Computed values

## clean Cu(111), surface Cu atom (bonded to 9 Cu, and to O of the adsorbate; 0.1 Å above the adsorbate-free surface's top heavy atom; one of 2 alike) beside intact adsorbed Al(OMe)3, adsorbate coverage of 1.14 per nm²
RPBE ΔSCF on r2SCAN+rVV10 geometries results
remark: its lab check passed, but had no case like this
Cu 2p3/2 binding energy (referenced to the Fermi level, calibrated to one measured line): 932.46 eV
ΔEB(Cu 2p3/2) relative to the substrate line: -0.35 eV